Computed values

| formula | symmetry | method | result |
|---|---|---|---|
| YbNi2P2 | I4/mmm | phonons alone in PBEsol, at 300 K | electronic mean free path ℓ at room temperature 12.5 nm |
| Mg2Ru2BeB | F222 | DFT-r2SCAN | ΔHf -0.12 eV/atom |